[r2SCAN] C4Mg7Pd in Immm, close dopant pair: minimum Pd–Pd separation = 2.583 Å
[r2SCAN] Ir4PdTi11 in Cc, far configuration: minimum Pd–Pd separation = 4.683 Å
[r2SCAN] PdW15 in R-3m, far configuration: minimum Pd–Pd separation = 5.275 Å